DFT results

| formula | symmetry | case | method | remark | share of the lattice thermal conductivity that is tunnelling between modes at 300 K by the Boltzmann equation in r2SCAN, with one element's mass changed [%] | share of the heat-carrying phonons' scattering that is by four-phonon collisions at 300 K by the Boltzmann equation in r2SCAN, with one element's mass changed [%] | free path beyond which half of the heat is carried at 300 K by the Boltzmann equation in r2SCAN, with one element's mass changed [nm] | lattice thermal conductivity along a at 300 K by the Boltzmann equation in r2SCAN, with one element's mass changed [W/(m K)] | lattice thermal conductivity along b at 300 K by the Boltzmann equation in r2SCAN, with one element's mass changed [W/(m K)] | lattice thermal conductivity along c at 300 K by the Boltzmann equation in r2SCAN, with one element's mass changed [W/(m K)] |
|---|---|---|---|---|---|---|---|---|---|---|
| 2H-WTe$_{2}$ | - | temperature: 300, mass of: Te, mass: 111.4 | Boltzmann equation in r2SCAN+rVV10, with Te's mass set to 111.4 | relaxed again to a c axis 7% shorter than its try's | 0.00 | 4.0 | 112.1 | 27.63 | 27.63 | 2.44 |
| barium aluminum tantalum oxide Ba$_{2}$AlTaO$_{6}$ | Fm$\bar{3}$m, #225 | temperature: 300, mass of: Ba, mass: 87.6 | Boltzmann equation in r2SCAN, with Ba's mass set to 87.6 | - | 5.12 | 4.0 | 33.6 | 7.90 | 7.90 | 7.90 |
| As1 Ca1 Mg2 P1 | P3m1, #156 | temperature: 300, mass of: As, mass: 31.0 | Boltzmann equation in r2SCAN, with As's mass set to 31 | - | 1.56 | 5.5 | 29.3 | 7.35 | 7.35 | 6.65 |
| Al1 As1 Se1 Zn1 | R3m, #160 | temperature: 300, grain: 20, mass of: Zn, mass: 9.0 | Boltzmann equation in r2SCAN+rVV10, with Zn's mass set to 9 | - | 0.25 | 12.2 | 165.0 | 45.54 | 45.54 | 44.32 |
| rubidium thallium rhenium telluride Rb$_{3}$TlRe$_{4}$Te$_{10}$ | R3, #146 | temperature: 300, mass of: Te, mass: 79.0 | Boltzmann equation in r2SCAN+rVV10, with Te's mass set to 79 | - | 65.00 | 22.0 | 20.5 | 0.21 | 0.21 | 0.20 |
| K1 N12 Si6 Ta1 W2 | P$\bar{6}$2m, #189 | temperature: 300, mass of: K, mass: 85.5 | Boltzmann equation in r2SCAN, with K's mass set to 85.5 | - | 1.89 | 2.7 | 109.4 | 119.85 | 119.85 | 1.70 |
| ordered Sn$_{0.375}$Ge$_{0.5}$Si$_{0.125}$ | P$\bar{4}$3m, #215 | temperature: 300, mass of: Si, mass: 118.7 | Boltzmann equation in r2SCAN+rVV10, with Si's mass set to 118.7 | - | 0.71 | 12.1 | 336.7 | 32.04 | 32.04 | 32.04 |
| CuAu-I ordered In$_{0.5}$Ga$_{0.5}$As | P$\bar{4}$m2, #115 | temperature: 300, mass of: As, mass: 200.0 | Boltzmann equation in r2SCAN+rVV10, with As's mass set to 200 | - | 0.15 | 18.5 | 318.0 | 21.87 | 21.87 | 18.82 |
| Ge1 O8 Pt2 Zn2 | C2/m, #12 | temperature: 300, mass of: Pt, mass: 73.0 | Boltzmann equation in r2SCAN, with Pt's mass set to 73 | - | 1.36 | 8.1 | 154.0 | 29.96 | 28.16 | 16.54 |
| potassium gallium tin germanide K$_{3}$Ga$_{3}$Sn$_{12}$Ge$_{8}$ | Pm$\bar{3}$n, #223 | temperature: 300, mass of: K, mass: 30.0 | Boltzmann equation in r2SCAN, with K's mass set to 30 | - | 15.81 | 16.2 | 72.7 | 1.37 | 1.37 | 1.37 |
| KZn2ScO4 | #166 | temperature: 300, mass of: Sc, mass: 115.0 | Boltzmann equation in r2SCAN, with Sc's mass set to 115 | - | 1.93 | 5.9 | 48.0 | 15.51 | 15.51 | 7.75 |
| As1 Ga1 Se1 Si1 | P$\bar{6}$m2, #187 | temperature: 300, mass of: Ga, mass: 24.0 | Boltzmann equation in r2SCAN+D4, with Ga's mass set to 24 | - | 0.09 | 13.0 | 162.0 | 64.28 | 64.28 | 1.53 |
| Pr2Sn2O7 | Fd-3m | temperature: 300, mass of: Sn, mass: 195.1 | Boltzmann equation in r2SCAN+rVV10, with Sn's mass set to 195.1 | - | 6.00 | 6.0 | 81.4 | 7.43 | 7.43 | 7.43 |
| cesium vanadium tungsten sulfide CsVW$_{2}$S$_{6}$ | P$\bar{6}$2m, #189 | temperature: 300, mass of: Cs, mass: 39.1 | Boltzmann equation in r2SCAN+rVV10, with Cs's mass set to 39.1 | - | 0.56 | 10.7 | 74.8 | 13.10 | 13.10 | 1.33 |
| rubidium thallium cadmium sulfide RbTlCdS$_{3}$ | Cc, #9 | temperature: 300, mass of: S, mass: 79.0 | Boltzmann equation in r2SCAN+rVV10, with S's mass set to 79 | - | 52.35 | 23.1 | 13.4 | 0.43 | 0.44 | 0.26 |
| barium gold arsenide Ba$_{2}$AuAs | Fm$\bar{3}$m, #225 | temperature: 300, mass of: Ba, mass: 226.0 | Boltzmann equation in r2SCAN+rVV10, with Ba's mass set to 226 | - | 6.21 | 23.6 | 5.7 | 1.02 | 1.02 | 1.02 |
| Os-Al compound OsAl$_{2}$ | I4/mmm, #139 | temperature: 300, mass of: Al, mass: 9.0 | Boltzmann equation in r2SCAN, with Al's mass set to 9 | - | 0.31 | 3.7 | 134.1 | 39.52 | 39.52 | 33.00 |
| potassium tin antimonide K$_{8}$SnSb$_{4}$ | Fd$\bar{3}$m, #227 | temperature: 300, mass of: K, mass: 133.0 | Boltzmann equation in r2SCAN, with K's mass set to 133 | - | 17.00 | 6.0 | 34.3 | 0.53 | 0.53 | 0.53 |
| pyrochlore Y$_{2}$Ge$_{2}$O$_{7}$ | Fd$\bar{3}$m, #227 | temperature: 300, mass of: Y, mass: 22.0 | Boltzmann equation in r2SCAN, with Y's mass set to 22 | - | 8.10 | 3.3 | 38.2 | 8.50 | 8.50 | 8.50 |
| Po1 Ra1 | Fm$\bar{3}$m, #225 | temperature: 300, mass of: Ra, mass: 90.0 | Boltzmann equation in r2SCAN+rVV10, with Ra's mass set to 90 | - | 1.00 | 14.0 | 30.9 | 5.18 | 5.18 | 5.18 |
| ZnBeO2 | I-42d | temperature: 300, mass of: Be, mass: 65.4 | Boltzmann equation in r2SCAN, with Be's mass set to 65.4 | - | 1.36 | 4.4 | 139.1 | 31.68 | 31.68 | 26.00 |
| ZnBe3Se4 | P-43m | temperature: 300, mass of: Zn, mass: 24.3 | Boltzmann equation in r2SCAN, with Zn's mass set to 24.3 | - | 0.91 | 7.2 | 144.2 | 46.23 | 46.23 | 46.23 |
| B1 Li1 Te2 | I$\bar{4}$2d, #122 | temperature: 300, mass of: Li, mass: 1.0 | Boltzmann equation in r2SCAN+rVV10, with Li's mass set to 1 | - | 1.43 | 4.5 | 60.3 | 7.36 | 7.36 | 8.64 |
| Cu2 S3 Si1 Te1 Zn1 | Cm, #8 | temperature: 300, mass of: S, mass: 127.6 | Boltzmann equation in r2SCAN, with S's mass set to 127.6 | - | 2.19 | 11.9 | 85.1 | 5.82 | 4.52 | 5.15 |